Simulation summary

mixed-dimer (2×4) reconstruction of clean GaP(001), reaction Al(CH3)3(g) → Al(CH3)2* + CH3* (dissociative adsorption; Al(CH3)2 goes to the P atom and CH3 to the Ga atom) at the two atoms of one dimer (bare Ga and bare P), 2.36 nm² cell
functional: r2SCAN+rVV10
length of the new Al-P bond in the product: 2.32 Å
length of the new C-Ga bond in the product: 1.97 Å